Compound  Case  Method  Remark  Result
gaseous 4-FC6H4NH2  name: 4-fluoroaniline  binary-encounter-Bethe (BEB) theory on G0W0 levels//ωB97X-D3(BJ)  not checked against measurements  total electron-impact ionization cross section at 10 eV 0.440 Å²; total electron-impact ionization cross section at 12 eV 1.18 Å²; total electron-impact ionization cross section at 15 eV 2.66 Å²; total electron-impact ionization cross section at 20 eV 5.91 Å²; total electron-impact ionization cross section at 30 eV 11.1 Å²; total electron-impact ionization cross section at 50 eV 15.7 Å²
hydroxylated bixbyite In₂O₃(111) substrate with 3.4 × 10¹⁴ bridging OH groups/cm²  C atom (in C9H17N2Zr; bonded to 3 H and N; 0.9 Å above the adsorbate-free surface's top heavy atom) of the adsorbed product of the step O-H* + ZrCp(NMe2)3 → O-Zr(C5H5)(NMe2)2* + HNMe2, coverage 0.56 per nm²  HSE06 ΔSCF on r²SCAN+rVV10 geometries  its lab check passed, but had no case like this; the product may have lower forms  core-level C 1s binding energy (from the vacuum level of the adsorbate-free surface, calibrated to one measured line) 290.39 eV